Calculated properties

* SrCuIrO5 (space group C2/c): r2SCAN nearest-neighbour bond length d(Cu–O) 1.86 Å, nearest-neighbour bond length d(Ir–O) 1.91 Å, nearest-neighbour bond length d(Sr–O) 2.50 Å
* Cu₂PdBr₈ (space group C2/m): r2SCAN+rVV10 nearest-neighbour bond length d(Cu–Br) 2.32 Å, nearest-neighbour bond length d(Pd–Br) 2.50 Å
* MgV₅O₁₀ (space group P1): r2SCAN+U nearest-neighbour bond length d(V–O) 1.77 Å, nearest-neighbour bond length d(Mg–O) 1.96 Å
* Sr₃Al₂Ge₂ (space group C2/m): r2SCAN nearest-neighbour bond length d(Al–Ge) 2.53 Å, nearest-neighbour bond length d(Sr–Ge) 3.21 Å, nearest-neighbour bond length d(Sr–Al) 3.31 Å
* C₁₀H₁₂N₂O₂S (space group P1̄): r2SCAN+rVV10 nearest-neighbour bond length d(H–N) 1.02 Å, nearest-neighbour bond length d(C–H) 1.08 Å, nearest-neighbour bond length d(C–O) 1.22 Å, nearest-neighbour bond length d(C–N) 1.33 Å, distance between nearest carbon atoms 1.39 Å, nearest-neighbour bond length d(C–S) 1.68 Å
* Ca6Cu2Ag (space group Immm): r2SCAN distance between nearest copper atoms 2.42 Å, nearest-neighbour bond length d(Ca–Cu) 2.98 Å, nearest-neighbour bond length d(Ca–Ag) 3.18 Å
* CaIr₂GaGe (space group P4/nmm): r2SCAN nearest-neighbour bond length d(Ir–Ge) 2.44 Å, nearest-neighbour bond length d(Ir–Ga) 2.52 Å, nearest-neighbour bond length d(Ca–Ir) 3.17 Å
* LaRhAl₆ (space group P4/mmm): r2SCAN distance between nearest aluminum atoms 2.51 Å, nearest-neighbour bond length d(Rh–Al) 2.53 Å, nearest-neighbour bond length d(La–Al) 3.28 Å
* MnFe2Rh3 (space group P4/mmm): r2SCAN nearest-neighbour bond length d(Fe–Rh) 2.56 Å, nearest-neighbour bond length d(Mn–Rh) 2.66 Å
* Cs4RbCl5 (space group Immm): r2SCAN+rVV10 nearest-neighbour bond length d(Rb–Cl) 3.30 Å, nearest-neighbour bond length d(Cs–Cl) 3.42 Å
* La₄Ir₂Au (space group Pnma): r2SCAN nearest-neighbour bond length d(La–Ir) 2.84 Å, nearest-neighbour bond length d(La–Au) 3.30 Å
* BeInAlSe₄ (space group I4̄): r2SCAN nearest-neighbour bond length d(Be–Se) 2.26 Å, nearest-neighbour bond length d(Al–Se) 2.40 Å, nearest-neighbour bond length d(In–Se) 2.60 Å
* La₃Cu₂Zn₂Si₄ (space group Immm): r2SCAN distance between nearest silicon atoms 2.38 Å, nearest-neighbour bond length d(Zn–Si) 2.42 Å, nearest-neighbour bond length d(Cu–Si) 2.43 Å, nearest-neighbour bond length d(La–Cu) 3.15 Å, nearest-neighbour bond length d(La–Zn) 3.22 Å
* CrNi₂Ir (space group P4/mmm): r2SCAN nearest-neighbour bond length d(Cr–Ir) 2.56 Å, distance between nearest nickel atoms 2.56 Å
* Pd₅Zn₄In (space group P4/mmm): r2SCAN nearest-neighbour bond length d(Pd–Zn) 2.62 Å, nearest-neighbour bond length d(Pd–In) 2.84 Å
* CuFeO (space group P4/nmm): r2SCAN nearest-neighbour bond length d(Cu–O) 2.07 Å, nearest-neighbour bond length d(Fe–O) 2.12 Å
* NiTh6Cl15 (space group Im-3m): r2SCAN+rVV10 nearest-neighbour bond length d(Ni–Th) 2.75 Å, nearest-neighbour bond length d(Th–Cl) 2.79 Å
* Li₂Sr₄Cd₃P₆ (space group Cmcm): r2SCAN distance between nearest phosphorus atoms 2.28 Å, nearest-neighbour bond length d(Li–P) 2.45 Å, nearest-neighbour bond length d(Cd–P) 2.61 Å, nearest-neighbour bond length d(Sr–P) 3.09 Å
* Y3CoNi2 (space group Pnma): r2SCAN nearest-neighbour bond length d(Co–Ni) 2.28 Å, nearest-neighbour bond length d(Y–Co) 2.81 Å, nearest-neighbour bond length d(Y–Ni) 2.82 Å
* Ba₂Cu₂F₇ (space group P1̄): r2SCAN+U nearest-neighbour bond length d(Cu–F) 1.95 Å, nearest-neighbour bond length d(Ba–F) 2.54 Å
* CuFeF5 (space group P-1): r2SCAN+U nearest-neighbour bond length d(Cu–F) 1.87 Å, nearest-neighbour bond length d(Fe–F) 1.92 Å
* La₂Pt₃InAl₄ (space group P4̄m2): r2SCAN nearest-neighbour bond length d(Pt–Al) 2.48 Å, nearest-neighbour bond length d(In–Al) 2.68 Å, nearest-neighbour bond length d(La–Al) 3.31 Å
* CsNaInI3 (space group P21/m): r2SCAN+rVV10 nearest-neighbour bond length d(In–I) 3.16 Å, nearest-neighbour bond length d(Na–I) 3.16 Å, nearest-neighbour bond length d(Cs–I) 3.78 Å
* AcMg₂TaN₄ (space group Pmn2₁): r2SCAN nearest-neighbour bond length d(Ta–N) 1.94 Å, nearest-neighbour bond length d(Mg–N) 2.08 Å, nearest-neighbour bond length d(Ac–N) 2.48 Å
* Ta₄PtC₂ (space group Cmcm): r2SCAN nearest-neighbour bond length d(Ta–C) 2.18 Å, nearest-neighbour bond length d(Ta–Pt) 2.65 Å
* NbMnAl₂ (space group P4/mmm): r2SCAN nearest-neighbour bond length d(Mn–Al) 2.68 Å, distance between nearest niobium atoms 2.78 Å
* Mo2P4O15 (space group P21/c): r2SCAN+U nearest-neighbour bond length d(P–O) 1.48 Å, nearest-neighbour bond length d(Mo–O) 1.66 Å
* Cs₂Tl₂CaCl₆ (space group C2/m): r2SCAN+rVV10 nearest-neighbour bond length d(Ca–Cl) 2.73 Å, nearest-neighbour bond length d(Tl–Cl) 3.06 Å, nearest-neighbour bond length d(Cs–Cl) 3.38 Å
* Li₂HgCl₄ (space group P4̄2m): r2SCAN+rVV10 nearest-neighbour bond length d(Li–Cl) 2.35 Å, nearest-neighbour bond length d(Hg–Cl) 2.51 Å
* La₂NIBr₂ (space group C2/m): r2SCAN+rVV10 nearest-neighbour bond length d(La–N) 2.37 Å, nearest-neighbour bond length d(La–Br) 3.03 Å, nearest-neighbour bond length d(La–I) 3.35 Å
* AgAuZn₆ (space group R3̄): r2SCAN distance between nearest zinc atoms 2.54 Å, nearest-neighbour bond length d(Ag–Zn) 2.71 Å, nearest-neighbour bond length d(Au–Zn) 2.73 Å
* La₂CuScS₅ (space group Cmc2₁): r2SCAN nearest-neighbour bond length d(Cu–S) 2.27 Å, nearest-neighbour bond length d(Sc–S) 2.48 Å, nearest-neighbour bond length d(La–S) 2.88 Å